Computed values

Calculations on SrYCo<sub>4</sub>C<sub>4</sub> (space group F222) with DFT (PBEsol) yield a density of 6.771 g/cm³, a mean distance to the nearest neighbour of 2.056 Å, a lattice constant a of 5.821 Å, a lattice constant b of 8.642 Å, a lattice constant c of 8.976 Å and a mean distance from the Co site to its 4 nearest neighbours of 1.931 Å.